First-principles data

Task: estimate the r2SCAN+U result for V2ScMgO6 (P1).
Answer: theoretical band gap 0.69 eV

Task: estimate the r2SCAN+rVV10 result for TiRbBr3 (Cmcm).
Answer: volume 29.9 Å³/atom

Q: What does r2SCAN meta-GGA give for Ir3Na5O12 (R-3)?
A: The volume is 11.5 Å³/atom.

Task: estimate the optB86b-vdW result for ZrH2I2 (C2/m).
Answer: volume 25.1 Å³/atom

Q: What does r2SCAN meta-GGA give for LiLaC4 (C2)?
A: The formation energy is 0.14 eV/atom.

Q: What does r2SCAN meta-GGA give for CsRbSe3 (Cmc21)?
A: The density is 4.13 g/cm³, the energy above competing phases is -4 meV/atom and the cohesive energy is 2.78 eV/atom.

Q: What does HSE06 hybrid DFT give for Ga2MnZn2N5 (P1)?
A: The theoretical band gap is 2.21 eV.

Task: estimate the r2SCAN meta-GGA result for Ni4Co2GdSi4 (C2/m).
Answer: formation energy -0.45 eV/atom